TiBr2 (titanium bromide), two-dimensional structure | HSE06 hybrid DFT | ionization energy: 4.89 eV
Bi2SeTe2, two-dimensional structure | DFT (PBE) | ionization energy: 5.37 eV
CrCl3 (chromium chloride), two-dimensional structure | revPBE | ionization energy: 6.63 eV
CaH2O2, sheet, +3% biaxial strain in its plane | HSE06@PBE | ionization energy: 6.38 eV